crystal  space group  functional  formation energy [eV per atom]
HfMo2O6  Pbcn  DFT (r2SCAN)  -2.63